Simulation summary

PtPd₂Ni₃Si₃(010) surface [Amm2], 10.6 Å slab by PET-OMAD-S (machine-learned potential) => surface formation energy 1.96 J/m2
InGaS₂(100) surface [Pmn2₁], 7.6 Å slab by PBE (remark: doubtful: it includes the strain energy of another functional's geometry) => surface formation energy 0.35 J/m2
W3Mo2 [I4/mmm], (110) surface, 8.9 Å film by PBEsol => surface formation energy 3.41 J/m2
face-centered cubic Pd(110) surface, 13.9 Å slab by PBE => surface formation energy 1.68 J/m2; vs experiment: Pd (fcc, Fm-3m): mean surface energy 2.1 J/m²